First-principles data

vdW-DF3-opt1 predicts that rhombohedral C (carbon) (R-3m, no. 166) (+3.6% shear, axes [1-100] and [0001]) (remark: doubtful) has a calculated band gap of 0.00 eV. As measured, unstrained C (diamond, Fd-3m) has a band gap of 5.5 eV (300 K).
HSE12s predicts that orthorhombic IrTa (Cmmm, no. 65) has a calculated band gap of 0.00 eV.
r2SCAN+SOC gives trigonal Ga2AlAsBi2 (P3m1, no. 156) (fixed Ga2AlAsSb2 cell) a calculated band gap of 0.00 eV.
LAK gives trigonal ZnCd3S2Te2 (P3m1, no. 156) a calculated band gap of 0.73 eV.
rev-vdW-DF2 predicts that monoclinic Pt3TiS3Se5 (Pm, no. 6) has a calculated band gap of 0.00 eV.
RS-DDH gives monoclinic Sc3NaK2Se6 (Cm, no. 8) a calculated band gap of 2.56 eV.
HSE06 gives BaSr3Sn2S8 (C2) a calculated band gap of 3.52 eV.
RS-DDH gives AlBN2 (Pm) (-1% uniaxial strain along [100]) a calculated band gap of 3.20 eV.
HSE06 predicts that monoclinic TiWN (P2/m, no. 10) (fixed WMoN cell) has a calculated band gap of 0.00 eV.
HLE16 predicts that tetragonal Cu2CaSiSe4 (I-42m, no. 121) (fixed CaCu2SiS4 cell) has a calculated band gap of 2.20 eV.
PBEsol predicts that monoclinic ordered Ba0.75Sr0.25C2 (C2, no. 5) has a calculated band gap of 2.09 eV.
HSE06+D3(BJ) gives monoclinic Al2Se5 (C2/m, no. 12) (-1% uniaxial strain parallel to [010]) (remark: doubtful: the k-points may have missed a band edge, or a crossing of bands) a calculated band gap of 2.09 eV.
r2SCAN+rVV10 gives trigonal In6P3NSb2 (P3m1, no. 156) a calculated band gap of 0.00 eV.
PBEsol predicts that orthorhombic ordered Y2Se1.5S1.5 (Pmc21, no. 26) has a calculated band gap of 0.49 eV.
PBEsol predicts that Sr4CdHgAs4 (Cm) (+1% biaxial strain in the (001) plane, other dimensions held) has a calculated band gap of 0.24 eV.
HSE06+D3(BJ) predicts that Zr2TiSe4Te2 (C2/m) has a calculated band gap of 0.00 eV.